DFT results

We ran transition-state theory on RPBE//r2SCAN+rVV10 on the reaction O-Mn(C5H5)* + H2S → O-Mn(SH)* + CpH (co-reactant's ligand exchange; following O-H* + MnCp2 → O-Mn(C5H5)* + CpH; the grafted Mn is bonded to one O and one OH of the surface) on hydroxylated α-cristobalite SiO$_{2}$(101) with 4.9 single silanols per nm² (A = 1.63 nm² per surface cell) (remark: r2SCAN+rVV10 missed its lab check on barriers; the reference surface isn't in its lowest form; the reference surface relaxed to a lower form) and found that its log rate (base 10, s⁻¹ per free site) with the gas at 1 Torr as the initial state, at 100 °C is -0.3, its log rate (base 10, s⁻¹ per free site) with the gas at 1 Torr as the initial state, at 200 °C is 0.2, its log rate (base 10, s⁻¹ per free site) with the gas at 1 Torr as the initial state, at 300 °C is 0.5 and its log rate (base 10, s⁻¹ per free site) with the gas at 1 Torr as the initial state, at 400 °C is 0.8.